formula	system	method	ground-state spin multiplicity
gaseous ReOCl	name: chlorooxorhenium	ωB97M-V//ωB97X-D3(BJ)	3
gaseous PtCl2(CO)⁺	cation of: carbonyldichloroplatinum	ωB97M-V//ωB97X-D3(BJ)	2